Computed values

With r²SCAN+rVV10, we obtain for Ba3InN (No. 221) a largest atomic moment of 0.64 μB, a magnetisation of 0.00 T, a size of the spin polarisation at Fermi level of 0.0 % and a lead of parallel spins over the best other order of -16 meV per magnetic atom. Calculations on the SnTh2 (10-10) surface (No. 194) with DFT-PBE yield a surface energy of 1.2 J/m².